Computed values

r²SCAN gives ordered Sc0.75Al0.25N (Cmc2_1) a crystal density of 4.07 g cm⁻³, a formation energy with respect to competing phases of 38 meV atom⁻¹ and a cohesive energy of the solid of 6.36 eV/atom.
r2SCAN+U gives CoF7NiSc (P2_12_12) a formation energy of -3.09 eV/atom.
r²SCAN gives Co6PtRh (P-6m2) a B0 of 229 GPa.
r²SCAN predicts that As2Ba5C (P1) has a cell volume per atom of 39.3 Å³ per atom.